crystal & space group & method & remark & formation energy from the elements [eV per atom] & observed \\
\hline
MgLa2CoAg & P4/mmm & mBEEF & - & -0.19 & - \\
LaLuAl2O6 & P4/mmm & PBEsol & - & -3.28 & - \\
tetragonal silver hexafluorotantalate & P4_2/mcm & PBEsol & - & -2.68 & - \\
PbO2 & Fm-3m & r2SCAN+D3(BJ) & doubtful: it includes the strain energy of another functional's geometry & -0.93 & PbO2 (plattnerite, P42/mnm): formation enthalpy = -0.9584 eV/atom (298.15 K) \\